DFT results

An O atom (bonded to 2 In and 2 Zn; 2.91 Å from the defect) at interstitial H (charge -1; as a hydroxyl; nearest metals Zn at 2.4 Å, Zn at 2.5 Å, Zn at 2.5 Å, Zn at 2.6 Å and In at 3.0 Å) in amorphous In-Zn oxide (In:Zn = 2:1) was studied in r²SCAN (remark: such values missed their lab check; a learned potential made the glass; it may ionize in a larger cell; metals trap two of the electrons, and in HSE06 such forms are almost never as stable as charge +1), where its ¹⁷O NMR quadrupolar coupling parameter C_Q equals -2.50 MHz and its electric-field-gradient (EFG) asymmetry η equals 0.52. Within HSE06 on r²SCAN geometries, an O atom (bonded to 1 In and 3 Zn; 2.93 Å from the defect) at an O vacancy holding one H (charge +1; as H on metal; the missing O was bonded to 1 In and 2 Zn; nearest metals Zn at 1.7 Å, Zn at 1.9 Å, In at 2.2 Å, Zn at 3.3 Å and Zn at 3.5 Å) in amorphous In-Zn oxide (In:Zn = 1:1) (remark: such values missed their lab check; a learned potential made the glass) is found to have a ¹⁷O NMR quadrupolar coupling parameter C_Q of -2.19 MHz. Within HSE06 on r²SCAN geometries, an O atom (bonded to 2 In and 2 Ga; 2.72 Å from the defect) at interstitial H (charge -1; as H on metal; nearest metals Ga at 1.6 Å, Ga at 1.8 Å, Ga at 2.9 Å, Ga at 3.1 Å and In at 3.2 Å) in amorphous In-Ga oxide (In:Ga = 1:2) (remark: such values missed their lab check; a learned potential made the glass; usually not the lowest form at this charge; includes a lasting rearrangement of the glass) is found to have a ¹⁷O NMR quadrupolar coupling parameter C_Q of 3.13 MHz. An O atom (bonded to 1 In and 2 Ga; 3.02 Å from the defect) at an O vacancy holding one H (charge +1; as H on metal; the missing O was bonded to 2 In and 2 Ga; nearest metals Ga at 2.0 Å, In at 2.0 Å, In at 2.2 Å, Ga at 2.5 Å and Ga at 3.7 Å) in amorphous In-Ga oxide (In:Ga = 2:1) was studied in LAK on r²SCAN geometries (remark: such values missed their lab check; a learned potential made the glass), where its ¹⁷O NMR quadrupolar coupling parameter C_Q equals 3.44 MHz. An O atom (bonded to 3 In and 1 Ga at 1.85 to 2.26 Å) in amorphous In-Ga oxide (In:Ga = 1:5) (defect-free, quenched sample 3) was studied in LAK on r²SCAN geometries (remark: such values missed their lab check; a learned potential made the glass), where its ¹⁷O NMR quadrupolar coupling parameter C_Q equals -1.57 MHz. Within HSE06 on r²SCAN geometries, an O atom (bonded to 1 In and 2 Zn; to 1 In and 3 Zn without the defect; 1.89 Å from the defect) at an O vacancy (charge +2; the missing O was bonded to 3 In and 1 Zn; nearest metals Zn at 2.0 Å, In at 2.2 Å, In at 2.6 Å, Zn at 2.8 Å and In at 3.2 Å) in In-Ga-Zn oxide (amorphous, 2:1:2 metal atomic ratio) (remark: such values missed their lab check; a learned potential made the glass) is found to have a ¹⁷O NMR quadrupolar coupling parameter C_Q of 5.24 MHz. Within LAK on r²SCAN geometries, an O atom (bonded to 1 In and 2 Zn; 2.75 Å from the defect) at an O vacancy holding one H (charge -1; as H on metal; the missing O was bonded to 1 In, 1 Ga and 2 Zn; nearest metals Ga at 1.7 Å, Zn at 1.9 Å, In at 2.1 Å, Zn at 2.2 Å and Zn at 3.4 Å) in amorphous InGaZnO4 quenched at 270 K/ps (remark: such values missed their lab check; a learned potential made the glass; metals trap two of the electrons, and in HSE06 such forms are almost never as stable as charge +1) is found to have a ¹⁷O NMR quadrupolar coupling parameter C_Q of 2.61 MHz. Within LAK on r²SCAN geometries, an O atom (bonded to 4 In at 2.14 to 2.38 Å) in In-Ga-Zn oxide (amorphous, 2:1:1 metal atomic ratio) (no defects, quench #8) (remark: such values missed their lab check; a learned potential made the glass) is found to have a ¹⁷O NMR quadrupolar coupling parameter C_Q of 2.75 MHz. An O atom (bonded to 4 Zn; 2.81 Å from the defect) at an O vacancy holding two H (charge +2; as one H on metal and a hydroxyl; the missing O was bonded to 4 Zn; nearest metals Zn at 1.9 Å, Zn at 1.9 Å, Zn at 2.1 Å, Zn at 3.2 Å and Zn at 3.4 Å) in amorphous indium zinc oxide with an atomic In:Zn ratio of 1:3 was studied in HSE06 on r²SCAN geometries (remark: such values missed their lab check; a learned potential made the glass), where its ¹⁷O NMR quadrupolar coupling parameter C_Q equals -2.80 MHz. Within LAK on r²SCAN geometries, an O atom (bonded to 3 Ga at 1.85 to 1.94 Å) in amorphous In-Ga-Zn oxide (In:Ga:Zn = 2:3:1) (defect-free, quenched sample 5) (remark: such values missed their lab check; a learned potential made the glass) is found to have a ¹⁷O NMR quadrupolar coupling parameter C_Q of 6.23 MHz. Within r²SCAN with semicore states, an O atom (bonded to 2 Ga and 2 Zn at 1.88 to 2.26 Å) in amorphous gallium zinc oxide with an atomic Ga:Zn ratio of 2:1 (no defects, quench #4) (remark: such values missed their lab check; a learned potential made the glass) is found to have a ¹⁷O NMR quadrupolar coupling parameter C_Q of 1.95 MHz. Within LAK on r²SCAN geometries, an O atom (bonded to 2 In, 1 Ga and 1 Zn; 3.21 Å from the defect) at interstitial H (charge -1; as H on metal; nearest metals In at 1.9 Å, Ga at 1.9 Å, Zn at 2.6 Å, Ga at 2.8 Å and Zn at 3.1 Å) in In-Ga-Zn oxide (amorphous, 1:4:1 metal atomic ratio) (remark: such values missed their lab check; a learned potential made the glass; usually not the lowest form at this charge; includes a lasting rearrangement of the glass) is found to have a ¹⁷O NMR quadrupolar coupling parameter C_Q of -2.44 MHz.